Calculated properties

At the DFT-r2SCAN level, SrGaAlS4 (space group No. 125) (T = 600 K) shows a cubic-to-harmonic force ratio in percent at classical thermal displacements of 23, a percentage contribution of four-phonon processes to the scattering of heat-carrying phonons of 14 and a tunnelling contribution as a percentage of thermal conductivity of 11.
According to DFT-r2SCAN, half-Heusler NbRuSb (space group No. 216) (T = 300 K) has a cubic-to-harmonic force ratio in percent at classical thermal displacements of 12, a percentage contribution of four-phonon processes to the scattering of heat-carrying phonons of 4 and a tunnelling contribution as a percentage of thermal conductivity of 0.00.
At the r2SCAN+rVV10 level, MgCd2Te3 (space group No. 9) (T = 300 K) shows a cubic-to-harmonic force ratio in percent at classical thermal displacements of 24 and a percentage contribution of four-phonon processes to the scattering of heat-carrying phonons of 27.
At the DFT-r2SCAN level, monazite neodymium(III) phosphate (T = 300 K) shows a cubic-to-harmonic force ratio in percent at classical thermal displacements of 13, a percentage contribution of four-phonon processes to the scattering of heat-carrying phonons of 7 and a tunnelling contribution as a percentage of thermal conductivity of 8.